formula; space group; system; functional; remark; result
alpha-quartz silica; #154; substitutional C on the Si site complexed with substitutional C on the O site, charge +1, spin 1/2, about C1 symmetry, nucleus: O with 2 Si at 1.60 to 1.62 Å, 2.79 Å from the atom with the most spin; HSE06; -; "isotropic ¹⁷O HFCC -3.08 MHz; anisotropic part b of the ¹⁷O hyperfine interaction (A∥ = a_iso + 2b) -2.67 MHz; ¹⁷O CQ -4.91 MHz; quadrupole asymmetry parameter 0.36; ∫(ρ↑ − ρ↓) dV over the atom's Voronoi cell 0.014 electrons; atomic p spin population ρp (PAW sphere) 0.011 electrons"
monoclinic hafnium oxide; -; O self-interstitial complexed with a H interstitial, charge 0, spin 1/2, about C1 symmetry, nucleus: O with 1 O at 2.02 Å, 3 Hf at 2.18 to 2.19 Å and 1 H at 2.28 Å, with the most spin; PBEsol on HSE06 geometries; this charge is never the stable one; "isotropic ¹⁷O HFCC -28.2 MHz; anisotropic part b of the ¹⁷O hyperfine interaction (A∥ = a_iso + 2b) -93.6 MHz; ¹⁷O CQ -7.84 MHz; ∫(ρ↑ − ρ↓) dV over the atom's Voronoi cell 0.576 electrons"